First-principles data

We ran r2SCAN ΔSCF on r2SCAN+rVV10 geometries on a surface Ru atom (bonded to 6 Al and 4 Ru, and to Br of the adsorbate; 0.1 Å above the adsorbate-free surface's top heavy atom; one of 4 alike) beside reacted Br2 (split into 2 × Br (on Ru)) on clean RuAl(110) (coverage 1.00 per nm²) (remark: its lab check passed, but had no case like this; other products may be lower) and found that its Ru 3d5/2 core-level shift with respect to the substrate line is 0.08 eV, its initial-state contribution to the substrate-referenced ruthenium 3d5/2 binding-energy shift is 0.20 eV and its core-hole screening contribution to the Ru 3d5/2 BE shift relative to the substrate signal is -0.12 eV.